- Pb3SSeTe [P3m1], (11-20) surface, 6.6 Å film: GGA-PBE EA 3.93 eV
- stishovite (SiO2) [P4_2/mnm], (001) facet, 8.1-Å-thick slab: GGA-PBE EA 4.37 eV [experiment: SiO2 (amorphous): electron affinity 0.9 eV (298 K)]
- InGaO3(0001) surface [R-3], 9.4-Å-thick slab: GGA-PBE EA 4.36 eV
- Janus SnSSe, atomically thin sheet, 2 monolayers: r2SCAN+D3(BJ) (remark: doubtful) EA 5.07 eV
- BiSb5Te9 [Cm], atomically thin sheet, 2 monolayers: r2SCAN+D3(BJ) EA 4.28 eV
- LiCuClBr [P3m1], (11-20) surface, 5.8 Å film: GGA-PBE EA 2.76 eV
- Al6SbP2As3(10-10) surface [P31m], 12.0-Å-thick slab: GGA-PBE EA 3.77 eV
- CsTlClI [P4mm], (110) surface, 14.1 Å film: GGA-PBEsol EA 1.91 eV